{"compound": "Mg₁₂Ag₂AlGa", "space_group": "No. 65", "method": "DFT-r2SCAN", "remark": "doubtful: it includes the strain energy of another functional's geometry", "mixing enthalpy with respect to I4/mmm Mg₆AgAl and I4/mmm Mg₆AgGa [meV atom⁻¹]": 2.133}